Calculated properties

We ran r²SCAN on Bi2Cs2O5 (P1) (-2.25% strain along the [100] axis, no transverse cell relaxation) and found that its strain energy per atom is 3.658 meV/atom and its uniaxial stress σ (positive in tension) is -2.311 GPa.
When ordered NiTe0.25S0.75 (Pm) (+1.5% strain along the [100] axis, no transverse cell relaxation) is calculated with r2SCAN+rVV10+SOC, the density of electronic states g(E) within roughly 0.2 eV on either side of the Fermi level is 0.714 states/eV per atom.
When LiCa2PO (P4/mmm) is calculated with AM05, the calculated energy gap is 0.42 eV.
We ran rVV10 on SnSb2S2Te2 (R3m) (+1.6% [1-100] uniaxial strain) and found that its lowest q = 0 optical phonon frequency ν_opt (minus sign if imaginary) is 19.81 cm^-1.
We ran PET-OMat-S (machine-learned potential) on LaRu2RhB2 (Cmmm) (remark: without LO-TO splitting) and found that its ω_max(Γ) is 578 cm^-1.
We ran Stillinger-Weber (force field) on ordered Zn0.5Cd0.5Se (P-4m2) and found that its atomic volume is 25.1 Å^3/atom.
When Li3PSe4 (Pmn21) is calculated with HSE06 (remark: without LO-TO splitting), the ω_max(Γ) is 460 cm^-1.
When Cu8Mn (I4/mmm) is calculated with HSE06 (remark: not the ground state), the calculated energy gap is 0.00 eV.
When AgPbSeF (P4/nmm) (-1.5% biaxial strain in the (001) plane) is calculated with r²SCAN, the strain energy per atom is 2.564 meV/atom and the average in-plane stress (tensile positive) is -1.384 GPa.
We ran r²SCAN on AlCo4Si3 (Im-3m) and found that its E_f is -0.47 eV/atom.
We ran GGA-PBEsol on NbLaSr2O6 (R-3) and found that its E_f is -3.08 eV/atom.
We ran GGA-PBEsol on ordered Sc0.25Ga0.25Al0.5N (P3m1) (remark: without LO-TO splitting) and found that its ω_max(Γ) is 759 cm^-1.
We ran GGA-PBEsol on ordered Mg0.5Zn0.5S0.75Te0.25 (Amm2) (-1.2% [010] uniaxial strain) and found that its lowest q = 0 optical phonon frequency ν_opt (minus sign if imaginary) is 44.45 cm^-1.
We ran r²SCAN on Sc3LaS4 (Pm-3m) (-0.75% (001) biaxial strain) and found that its atomic volume is 19.9 Å^3/atom.
We ran GGA-PBEsol on Ti2NbN3 (I4/mmm) and found that its bulk elastic modulus is 311 GPa.
We ran GGA-PBEsol on ordered Hf0.75Ti0.25O2 (C2/m) (-2.4% (001) biaxial strain, out-of-plane dimension fixed) and found that its calculated energy gap is 2.81 eV.
We ran GGA-PBEsol on ZnPt2Ag (I-4m2) and found that its E_f is -0.16 eV/atom.
We ran LDA on Cu3Ag (Pmmm) and found that its E_f is 0.07 eV/atom.
We ran rSCAN on Ag3Sb (Pmmn) and found that its calculated energy gap is 0.00 eV. In experiments on Ag3Sb (phase not stated), the band gap is 0 eV (metallic, no gap).
When ordered Ba0.5Sr0.5CaGe (Pmn2_1) (constrained to the BaSrCa2Sn2 lattice) is calculated with HSE06, the lowest q = 0 optical phonon frequency ν_opt (minus sign if imaginary) is 46.04 cm^-1.
We ran SCAN+rVV10 on RuRbKSe2Cl4 (I-4m2) (remark: doubtful: the gap is so narrow that the bands may be inverted) and found that its me* is 0.63 mₑ.
When AgNCO (P2_1/m) (-1.5% [100] uniaxial strain) is calculated with HSE06+D3, the calculated min. direct gap is 4.665 eV.
We ran GGA-PBEsol on MoTa (Fd-3m) and found that its single-crystal elastic constant C44 is 59.47 GPa, its polycrystalline Poisson's ratio ν (Hill average) is 0.361, its longitudinal acoustic velocity (polycrystalline average) is 4.954 km s⁻¹, its transverse sound velocity vt of the polycrystalline aggregate is 2.308 km s⁻¹ and its Debye temperature from elastic wave velocities is 304.9 K.
We ran MS-PBEl on Ag2Au5Cd (Immm) (remark: doubtful: it includes the strain energy of another functional's geometry) and found that its E_f is -0.10 eV/atom.